O8 P2 Sr1 Zr1 (P-1) was studied in LC-ωPBE, where its calculated width of the largest electronic gap close to EF equals 12.02 eV and its calculated E_LUMO − E_HOMO equals 12.02 eV.

Au2 Sb1 Sr2 (Immm) was studied in MS0 (remark: doubtful: it includes the strain energy of another functional's geometry), where its E_form equals -0.84 eV/atom.

A (100) slab of Ir1 Zn8 (I4/mmm) (16.3 Å thick) was studied in PET-MAD-S 1.6 (machine-learned potential), where its surface energy γ equals 0.97 J/m².

BaRhSbF (P4/nmm) was studied in PBEsol+DMFT, where its largest paramagnetic-state d-shell local moment at long times equals 0.093 μB, its maximum equal-time d-shell moment equals 1.105 μB and its quasiparticle mass renormalisation equals 1.096.